First-principles data

With r2SCAN+rVV10, we obtain for a single W adatom on Zn-substituted Cu(100) (Zn in 1/4 of the top layer) (remark: this method missed its lab check on metal adatoms; the adatom is metastable, as it's lower once it enters or rearranges the surface; functionals disagree on its spin; the added element's arrangement is assumed) an energy change on adsorbing an isolated atom on the surface (negative if bound) of -3.390 eV.

With r2SCAN+rVV10, we obtain for isolated Ag(ads) on biaxially strained Ru(0001) (ε = −3%, compressive) (remark: this method missed its lab check on metal adatoms) an energy change on adsorbing an isolated atom on the surface (negative if bound) of -2.969 eV.